Computed values

CdTe [F-43m], in biaxial tension in (111), equal strains in the plane, free along its normal | r²SCAN (remark: past the first instability in r2SCAN) | strain along the plane normal under 16% biaxial strain -9.6 % | strain along the plane normal under 18% biaxial strain -10.4 % | strain along the plane normal under 20% biaxial strain -11.1 % | strain along the plane normal under 22% biaxial strain -11.8 % | strain along the plane normal under 24% biaxial strain -12.4 % | strain along the plane normal under 26% biaxial strain -12.9 %
NaCl [Fm-3m], in shear on (111) along [11-2], other stresses relaxed | r²SCAN (remark: past the first instability in r2SCAN) | strain along the plane normal under 49% shear 17.0 %
Ag [Fm-3m], under (001)[110] shear, all other stress components relaxed | r²SCAN | strain along the plane normal under 1.4% shear 0.0 % | strain along the plane normal under 3.5% shear 0.5 % | strain along the plane normal under 7% shear 1.6 % | strain along the plane normal under 10.5% shear 3.0 %
W [Pm-3n], A15 crystal, shear plane (001), shear direction [110], cell otherwise free to relax | r²SCAN (remark: past the first instability in r2SCAN) | strain along the plane normal under 28% shear 1.2 %
IrO2 [P42/mnm], rutile type, shear system (001)[010], other stress components held at zero | r²SCAN (remark: run without spin, though a magnetic state lies lower at the highest stress) | strain along the plane normal under 21% shear -0.7 % | strain along the plane normal under 24.5% shear -0.8 % | strain along the plane normal under 28% shear -1.0 % | strain along the plane normal under 31.5% shear -1.3 % | strain along the plane normal under 35% shear -1.8 % | strain along the plane normal under 35.9% shear -2.0 %
RuSi [Pm-3m], (110)[001] shear superimposed on a constant hydrostatic tensile stress of 2 GPa, other stress components relaxed, stress and strain relative to the hydrostatic state | r²SCAN (remark: past the first instability in r2SCAN) | strain along the plane normal under 14% shear 2.0 % | strain along the plane normal under 17.5% shear 3.2 % | strain along the plane normal under 21% shear 4.6 % | strain along the plane normal under 24.5% shear 6.0 % | strain along the plane normal under 28% shear 7.4 % | strain along the plane normal under 31.5% shear 8.7 %
CoSi2 [Fm-3m], fluorite, sheared on the (110) plane in the [001] direction, all other stresses relaxed to zero | r²SCAN (remark: the structure may change to another form before the highest stress; past the first instability in r2SCAN) | strain along the plane normal under 14.9% shear 3.0 % | strain along the plane normal under 15.8% shear 3.2 % | strain along the plane normal under 16.6% shear 3.4 % | strain along the plane normal under 17.5% shear 3.6 % | strain along the plane normal under 21% shear 3.9 % | strain along the plane normal under 24.5% shear 4.4 %
AlAs [F-43m], (111)[11-2] shear with a fixed superimposed hydrostatic pressure of 4 GPa, other stresses relaxed to their hydrostatic values, stress and strain in excess of the hydrostatic preload | r²SCAN | strain along the plane normal under 42% shear -2.8 % | strain along the plane normal under 45.5% shear -3.3 %